With r2SCAN meta-GGA, we obtain for a (112) slab of tetragonal Ga2Mn5Si in I4/mmm, no. 139 a surface formation energy of 1.58 J m-2. Calculations on the (001) surface of Zr5Rh in Cmcm with r2SCAN meta-GGA yield a surface formation energy of 1.75 J m-2.